Calculated properties

Task: estimate the PBEsol result for an adsorbed Pd monomer at a type-B step (triangular microfacet) on Al(111) (remark: the same calculation in r2SCAN+rVV10 missed its lab check on barriers; the adatom is metastable, as it's lower once it enters or rearranges the surface).
Answer: E$_{a}$ for hopping on the upper terrace 0.078 eV, diffusion barrier for hopping along the lower step edge 0.595 eV, step-descent barrier by hopping, from the upper step edge 0.586 eV, additional step-edge barrier for hopping down, taken as descent saddle energy minus terrace saddle energy 0.497 eV, energy barrier for an adatom at the upper step edge to descend by exchange with a step-edge atom 0.030 eV and ESB for descent by exchange (descent transition state relative to terrace transition state) -0.058 eV

Q: What does transition-state theory on r2SCAN+rVV10 give for the reaction O-SiHMe2* + H2O → O-SiMe2(OH)* + H2 (co-reactant's ligand exchange; following O-H* + SiH2Me2 → O-SiHMe2* + H2; the grafted Si is bonded to one O of the surface) on α-cristobalite SiO$_{2}$(101) surface with 4.9 single silanol groups/nm² (1.63 nm² cell) (remark: this method missed its lab check on barriers)?
A: The log10 reaction rate (s⁻¹ per free site, from the gas, 1 Torr, 100 °C) is -9.0, the log10 reaction rate (s⁻¹ per free site, from the gas, 1 Torr, 200 °C) is -7.1, the log10 reaction rate (s⁻¹ per free site, from the gas, 1 Torr, 300 °C) is -5.9, the log10 reaction rate (s⁻¹ per free site, from the gas, 1 Torr, 400 °C) is -5.1, the log10 surface reaction rate constant (s⁻¹, from the adsorbed state, 100 °C) is -7.6 and the log10 surface reaction rate constant (s⁻¹, from the adsorbed state, 200 °C) is -3.9.

Task: estimate the r2SCAN result for an oxygen vacancy complexed with aluminum-site gallium (VO–GaAl) in theta-Al$_{2}$O$_{3}$ (in its lowest form at each charge) (remark: its two charges lie on unlike sites or axes; one charge would lose its carrier to a band; not checked against measurements).
Answer: E(-/2-) - E$_{VBM}$ 5.62 eV, pressure derivative of the (-1/-2) level position above the valence-band maximum 43 meV/GPa and pressure coefficient of E$_{C}$ − ε(-1/-2) 2 meV/GPa

Q: What does RPBE//r2SCAN+rVV10 give for the etch step *HfF5 + *O + HF(g) + HF(g) → *HfF5-F + *O-H + HF(g) (HF splitting its H-F bond over HfF5 and O, with a second HF as the proton's relay) on fluorinated m-HfO$_{2}$($\bar{1}$11), F areal density 18.3 × 10¹⁴ cm⁻² (1.31 nm² cell) (remark: not checked against measurements; other bonds change too; the barrier may be largely the molecule's release from another site; the product isn't quite the equation's; the surface is metastable, as it has a lower form)?
A: The barrier for the reverse step, starting from an intermediate is 0.29 eV.

Q: What does r2SCAN on r2SCAN+rVV10 geometries give for a surface Si atom (bonded to Si and 2 Ge, and to F of the adsorbate; 0.5 Å below the adsorbate-free surface's top heavy atom) beside reacted F2 (split into 2 × F (on Si)) on bare Si$_{0.5}$Ge$_{0.5}$(100) in the p(2×2) buckled-dimer reconstruction (coverage 0.82 per nm²) (remark: one random arrangement of the alloy; other products may be lower)?
A: The ground-state Bader charge of Si is 0.95 e and the Si Bader charge (core-hole state, incl. hole charge) is 0.21 e.

Q: What does PBE0-D3(BJ)//ωB97X-D3(BJ) give for the homogeneous gas reaction Ti(CH$_{3}$)Cl$_{3}$ + SiCl$_{2}$ → Ti(SiCl$_{2}$CH$_{3}$)Cl$_{3}$ (bond insertion) (remark: the same calculation in ωB97M-V missed its lab check on activation energies)?
A: The enthalpy of activation at 298 K (singlet pathway, from separated reactants) is -4.5 kJ mol⁻¹.

Task: estimate the PBEsol result for the band of the symmetric Ru-C stretch of CH bonded to two C and Ru (one mode per cell) at the reacting site after the step RuCp2 → Ru(C5H5)* + C5H5* on clean Ir(111) (1.0 nm² cell) (remark: not checked against measurements; the product may have lower forms).
Answer: IR intensity per cell with the field normal to the surface 1.9 km/mol

Q: What does rev-vdW-DF2 give for AlCl3(ads) on Al3Ta(110) (Al-term., 8.6 CH3O/nm² preadsorbed) (slab area 1.4 × 10⁻¹⁴ cm² per cell) (remark: this method missed its lab check on clean surfaces; the surface itself rearranges; the layer rearranges into a lower form than its reference; it may split as it lands; it binds differently on the clean surface)?
A: The adsorption energy relative to that on the clean surface (positive = destabilized) is 1.79 eV.

Task: estimate the DD-RSH-CAM result for zinc-site strontium (SrZn) in MgZnSe$_{2}$ (P$\bar{4}$m2, tetragonal) (an ordered alloy).
Answer: r$_{min}$(Sr–Se), charge state q = +2 2.88 Å, off-center distance of the Sr dopant, charge state +2 1.58 Å, r$_{min}$(Sr–Se), charge state q = 0 2.87 Å and off-center distance of the Sr dopant, charge state 0 0.01 Å

Q: What does rev-vdW-DF2 give for the surface step Al(C2H5)Cl2* → AlCl2* + C2H5* on aluminum/copper-terminated θ-CuAl2(101) (remark: this method puts whole depositions too far uphill)?
A: The reaction energy relative to isolated adsorbed species, without coadsorbate interactions is 0.21 eV.

Q: What does HSE06 give for tin-site niobium complexed with tin-site aluminum (NbSn–AlSn) in tetragonal rutile SnO$_{2}$ (charge +1, spin 1/2, about Cs symmetry, nucleus: Nb with 6 O at 1.89 to 2.08 Å, part of the defect, 4.69 Å from the atom with the most spin)?
A: The Voronoi atomic spin population ρ is 0.000 electrons.

Q: What does ωB97X-D3(BJ) give for the transition state of the gas-phase protolysis ZrCl4 + CH3CH(CH3)OH → Zr(CH3CH(CH3)O)Cl3 + HCl (singlet path)?
A: The interatomic distance R(Zr-Cl) of the cleaving bond is 2.78 Å, the Mayer bond index of the breaking Zr···Cl bond is 0.41, the interatomic distance R(H-O) of the cleaving bond is 1.41 Å, the Mayer bond index of the breaking H···O bond is 0.21, the length of the forming Zr–O bond is 1.99 Å and the forming-bond Zr-O Mayer BO is 0.77.

Task: estimate the HSE06 ΔSCF on r2SCAN+rVV10 geometries result for a surface Ti atom (bonded to 5 O, and to O of the adsorbate; 1.5 Å below the adsorbate-free surface's top heavy atom) beside the adsorbed product of the step O-Ti(OtBu)3* + H2O → O-Ti(OH)(OtBu)2* + tBuOH (earlier: Ti(OtBu)4 binds at O-H and loses OtBu as tBuOH) on hydroxylated anatase TiO2(001), with 4.7 terminal OH per nm² (coverage 0.78 per nm²) (remark: its lab check passed, but had no case like this; the real surface's full reconstruction is left out; its calibration, in a metal, may not carry over; the product may have lower forms; less sure for a transition metal in a compound).
Answer: E$_{B}$(Ti 2p3/2) (adsorbate-free surface E$_{vac}$ = 0, calibrated to one experimental line) 463.71 eV

Q: What does r2SCAN+rVV10 give for a loss peak (mostly the N-H stretch of hydrogen-bonded NH2 bonded to Hf and Si) in the infrared difference spectrum (after less before, reacting groups only, field normal to the surface, 20 cm-1 line width) of the step N-HfCl3* + N2H4 → N-HfCl2(NHNH2)* + HCl (earlier: HfCl4 binds at N-H and loses Cl as HCl) on β-Si$_{3}$N$_{4}$(0001) functionalized with NH$_{2}$ at 6.0/nm² and NH at 6.0/nm² (1.5 nm² cell) (remark: not checked against measurements; the product may have lower forms)?
A: The magnitude of the negative IR difference peak per cell, as the intensity of one line of equal height is 30 km/mol.

Task: estimate the ωB97M-V/C-PCM//B3LYP-D4 result for the aqueous cleavage of the Si-Ge bond of SiH-Ge at a corner of a ten-atom cage cut from silicon and capped with H, as on a (111) face, with Si elsewhere (a cluster model of SiGe) by F⁻ (3 further explicit waters, etchant at 1 mol/L, associative path) (remark: this method missed its lab check; ωB97M-V's barriers for Ge and SiGe are far above those from measured etch rates).
Answer: free energy of activation ΔG$_{act}$ (25 °C, max. rise from reactants or any prior minimum) 86.8 kJ mol⁻¹ and common logarithm of the transition-state theory (TST) rate per bond per second in 1 molar etchant at 25 °C -2.4

Q: What does HSE06-D3(BJ)//r2SCAN+rVV10 give for the reaction PHC(CH3)3* → PH* + H* + CH2C(CH3)2(g) (β-hydride elimination; the group's β H atom goes to a surface P atom that is bonded to its site) at two bonded surface atoms (Ga-PHC(CH3)3 and P-H) on otherwise unpassivated GaP(110) surface (1.25 nm² cell) (remark: not checked against measurements)?
A: The activation energy E$_{a}$ is 2.77 eV and the energy barrier of the reverse surface reaction, from adsorbed products is 1.56 eV.

Q: What does PBEsol (partly with r2SCAN force constants) + T-matrix and Boltzmann transport give for La on Al's site in AlSb (F-43m) (neutral, La relaxed off the site, like an interstitial beside a vacancy, 1e20 defects/cm³, 300 K, relaxation-time approximation) (remark: the same calculation in r2SCAN missed its lab check)?
A: The cut-off frequency below which phonon modes account for 50% of the lattice heat conduction is 0.79 THz and the phonon mean free path Λ corresponding to a normalized cumulative thermal conductivity of 50% is 520 nm.

Q: What does HSE06 on r2SCAN geometries give for an O atom (bonded to 2 Ga and 1 Zn; 2.73 Å from the defect) at interstitial H (charge -1; as H on metal; nearest metals Zn at 1.7 Å, Ga at 1.9 Å, Zn at 2.1 Å, Ga at 2.4 Å and Zn at 2.9 Å) in a-In–Ga–Zn–O with cation ratio In:Ga:Zn = 1:3:6 (remark: such values missed their lab check; a learned potential made the glass; usually not the lowest form at this charge)?
A: The C_Q(¹⁷O) is 5.87 MHz.

Task: estimate the ωB97M-V/SMD//B3LYP-D4 with 12 explicit outer waters and a learned potential's vibrations result for the aqueous conversion of [Ti(C2O4)2(OH)(H2O)]⁻ (octahedral, singlet, ligand bound by 4 carboxyl O) to [Ti(C2HO4)(C2O4)(OH)2]⁻ (octahedral, singlet, ligand bound by 4 carboxyl O, protonated at carboxyl O) (balanced by liquid water; ligand, in any protonation state: oxalate) (remark: not checked against measurements; unsure by about 10 kJ/mol).
Answer: ΔG⦵ at 25 °C 24.0 kJ mol⁻¹

Task: estimate the RPBE on rescaled rev-vdW-DF2 geometries result for outward diffusion of F at the Ni/Si-terminated NiSi(010) surface (axes b < a < c, the most weakly bound atom of an adsorbed layer of 5.2 F atoms/nm² (3 per cell), with the others left on the surface, from its most stable site 2.15 to 4.3 Å deep to that up to 2.15 Å deep) (remark: not checked against measurements; a whole plane shifted sideways, so it may depend on the slab's size).
Answer: overall energy barrier without zero-point correction 0.78 eV

Task: estimate the r2SCAN ΔSCF on r2SCAN+rVV10 geometries result for an Al atom (bonded to H and 2 C, and to Cl of the surface) of intact adsorbed AlHMe2 on Si(100)-(2×1), with one Cl on each dimer atom (coverage 0.85 per nm²) (remark: not checked against measurements; at best metastable, as a reacted form is lower).
Answer: core-level Al 2p3/2 binding-energy shift (relative to Al bonded to H and 2 C in gaseous AlHMe2) -1.77 eV, initial-state part of the Al 2p3/2 shift (relative to Al bonded to H and 2 C in gaseous AlHMe2) 0.12 eV and final-state (screening) part of the Al 2p3/2 shift (relative to Al bonded to H and 2 C in gaseous AlHMe2) -1.89 eV

Q: What does r2SCAN ΔSCF on r2SCAN+rVV10 geometries give for a Cl atom (in ClP; bonded to P; accepting an H bond from O) of reacted PCl3 (split into ClP (on O) and 2 × Cl (on Zr)) on ZrO$_{2}$($\bar{1}$11) (monoclinic, hydroxylated, bridging OH at 4.5 nm⁻²) (coverage 0.75 per nm²) (remark: not checked against measurements; other products may be lower)?
A: The E$_{B}$(Cl 2p3/2) − E$_{B}$(Cl 2p3/2, Cl bonded to P in PCl$_{3}$ gas) is -2.97 eV, the initial-state contribution to the Cl 2p3/2 core-level shift relative to Cl bonded to P in gas-phase PCl$_{3}$ is -1.47 eV and the final-state contribution to the Cl 2p3/2 core-level shift relative to Cl bonded to P in gas-phase PCl$_{3}$ is -1.50 eV.

Task: estimate the RPBE ΔSCF on r2SCAN+rVV10 geometries result for an F atom (bonded to 3 Ru of the surface; one of 3 alike) of reacted ClF3 (split into Cl (on Ru) and 3 × F (on Ru)) on bare Ru(0001) (coverage 0.99 per nm²) (remark: not checked against measurements; other products may be lower).
Answer: ΔE$_{B}$(F 1s) + Φ(adsorbate-free surface), relative to the average over 3 F bonded to Cl in gaseous ClF$_{3}$ -4.91 eV

Q: What does harmonic transition-state theory on rev-vdW-DF2 give for the reaction Rh(acac)(CO)2* → Rh(CH3C(O)CHC(CH2)O)(CO)2* + H* on Rh(211) precovered with 5.6 Al per nm² (1.78 nm² cell, acac: acetylacetonate) (remark: this method missed its lab check on clean surfaces' barriers; it may split as it lands; may be too fast, as any rise to the separated fragments isn't counted)?
A: The log10 of the forward rate coefficient in s⁻¹ at 200 °C is 1.5, the log10 of the forward rate coefficient in s⁻¹ at 300 °C is 3.4 and the log10 of the forward rate coefficient in s⁻¹ at 400 °C is 4.8.